Computed values

Compound  Symmetry  Case  Method  Remark  Transition level above valence band (+3/+1) [eV]  Transition level below conduction band (+3/+1) [eV]  Transition level above valence band (+1/-1) [eV]  Transition level below conduction band (+1/-1) [eV]
Al2S3  I41/amd  Al on S's site, site 16h at 0 0.02 0.41  HSE06  further charges may be stable  1.45  1.14  2.47  0.12